the reaction cyclo[CH(O)CHCHCHCH]* → (Cp)* + O* on Ir(211) / rev-vdW-DF2 / d(O–C) at the transition state for the bond being cleaved: 1.89 Å / TS imaginary mode frequency with a frozen slab (absolute value): 315 1/cm / total net Bader charge of the adsorbed species in the TS geometry: -0.68 e / ZPE correction to the forward barrier: -0.05 eV
cyclo[CH(O)CH2CH2CHCHCH]* → chd* + O* on Ru(0001), chd: 1,3-cyclohexadiene / rev-vdW-DF2 / d(O–C) at the transition state for the bond being cleaved: 1.99 Å / TS imaginary mode frequency with a frozen slab (absolute value): 408 1/cm / total net Bader charge of the adsorbed species in the TS geometry: -0.84 e / ZPE correction to the forward barrier: -0.08 eV